With r²SCAN+rVV10, we obtain for layered hexagonal ZnO doped with 25 cat% Ca, held flat (in-plane lattice fixed to that of wurtzite (0001) at +2% biaxial strain, one Zn<sub>36</sub>Ca<sub>12</sub>O<sub>48</sub> special quasirandom structure) an average Bader charge of Zn of 1.28 e, an average Bader charge of Ca of 1.51 e and an average Bader charge of O of -1.34 e.
With r²SCAN+rVV10, we obtain for layered hexagonal Zn<sub>0.67</sub>Mg<sub>0.33</sub>O, held flat, with In substituted on 4.17% of cation sites and 2.08% of cation sites left vacant for charge compensation (fully relaxed Zn<sub>29</sub>Mg<sub>16</sub>In<sub>2</sub>O<sub>48</sub> supercell, one special quasi-random structure) an average Bader charge of Zn of 1.30 e, an average Bader charge of Mg of 1.74 e, an average Bader charge of In of 1.88 e and an average Bader charge of O of -1.45 e.
With r²SCAN+rVV10, we obtain for rock salt ZnS with Ca on 41.7% of the cation sites (stress-free, one quasi-random Zn28Ca20S48 cell) an average Bader charge of Zn of 1.00 e, an average Bader charge of Ca of 1.50 e and an average Bader charge of S of -1.21 e.
Calculations on zinc blende ZnO with Se on 2.08% of the anion sites (stress-free, Zn48O47Se cell) with r²SCAN+rVV10 yield an average Bader charge of Zn of 1.27 e, an average Bader charge of O of -1.28 e and an average Bader charge of Se of -0.86 e.
With r²SCAN+rVV10, we obtain for cation-deficient rocksalt ZnO with 2.08% Sn and 2.08% compensating vacancies on the cation sublattice (fully relaxed Zn<sub>46</sub>SnO<sub>48</sub> supercell, one special quasi-random structure) an average Bader charge of Zn of 1.34 e, an average Bader charge of Sn of 2.51 e and an average Bader charge of O of -1.33 e.
Calculations on layered hexagonal ZnO, held flat, with La substituted on 4.17% of cation sites and 2.08% of cation sites left vacant for charge compensation (fully relaxed Zn<sub>45</sub>La<sub>2</sub>O<sub>48</sub> supercell, one special quasi-random structure) with r²SCAN+rVV10 yield an average Bader charge of Zn of 1.30 e, an average Bader charge of La of 2.06 e and an average Bader charge of O of -1.31 e.